Calculated properties

We ran PET-OMat-S (machine-learned potential) on Hg2Mn3S2Te3 [R3m] (remark: not the ground state) and found that its enthalpy of formation is -0.2 eV/atom.

When In₂Al₂AsBi₃ [P3m1] is calculated with PET-MAD-S 1.6+D3(BJ) (machine-learned potential), the enthalpy of formation is -0.1 eV/atom.

We ran PBEsol+D3(BJ) on BaCaBiSbO₆ [R3] and found that its enthalpy of formation is -2.2 eV/atom.

When MgGeSb₂O₈ [C2/m] is calculated with r2SCAN, the enthalpy of formation is -1.6 eV/atom.

When BaCa₈AsP₅ [P1] is calculated with WC (remark: doubtful: it includes the strain energy of another functional's geometry), the enthalpy of formation is -1.1 eV/atom.

When Rb₃AgBr₂ [I4/mmm] is calculated with MACE-MPA-0 (machine-learned potential), the enthalpy of formation is -1.2 eV/atom.

When Ti₆Al₂O [Fm3̄m] is calculated with r2SCAN, the enthalpy of formation is -0.9 eV/atom.

When LaHgSi [P6₃/mmc] is calculated with PET-OMat-S (machine-learned potential), the enthalpy of formation is -0.5 eV/atom.

We ran HSE06 on TiTa₂NbC₂ [Pm] and found that its enthalpy of formation is -0.8 eV/atom.

We ran PBEsol on BeCu2I4 [I-42m] and found that its enthalpy of formation is -0.5 eV/atom.

We ran PBEsol on TaCu₃ [Pm3̄m] and found that its enthalpy of formation is 0.4 eV/atom.

When CdZn₄S₃Se₂ [R3m] is calculated with MACE-MPA-0 (machine-learned potential), the enthalpy of formation is -0.7 eV/atom.

When WHf₂S₂Se₄ [C2] is calculated with HSE06 (remark: doubtful: it includes the strain energy of another functional's geometry), the enthalpy of formation is -1.1 eV/atom.

We ran LDA on Mg₄PdTl [I422] (remark: doubtful: it includes the strain energy of another functional's geometry) and found that its enthalpy of formation is -0.2 eV/atom.

We ran PBEsol+D3 on SrGaPO [P3m1] and found that its enthalpy of formation is -1.7 eV/atom.

When Cd2Hg2SSe2Te [Amm2] is calculated with PBEsol+D3 (remark: doubtful: it includes the strain energy of another functional's geometry), the enthalpy of formation is -0.3 eV/atom.

We ran MS0 on Ba₄ZnIn [P4/mmm] (remark: doubtful: it includes the strain energy of another functional's geometry) and found that its enthalpy of formation is -0.3 eV/atom.

We ran r2SCAN on InGaAl₃As₅ [Imm2] and found that its enthalpy of formation is -0.5 eV/atom.

When Mg₂CdI₆ [C2/m] is calculated with r2SCAN+D3(BJ), the enthalpy of formation is -1.3 eV/atom.

We ran LDA on Sr2SiF8 [C2/m] and found that its enthalpy of formation is -3.9 eV/atom.

When Na₃TeO₃F₃ [R3] is calculated with LDA (remark: doubtful: it includes the strain energy of another functional's geometry), the enthalpy of formation is -2.2 eV/atom.

When NbRuGe [P6̄m2] is calculated with RPA@r2SCAN, the enthalpy of formation is -0.4 eV/atom.

We ran r2SCAN+rVV10 on BeZn₄SSe₄ [R3m] and found that its enthalpy of formation is -0.9 eV/atom.

We ran MACE-MPA-0+D3(BJ) (machine-learned potential) on Cs2Mg3Zr2S8 [P-1] and found that its enthalpy of formation is -1.5 eV/atom.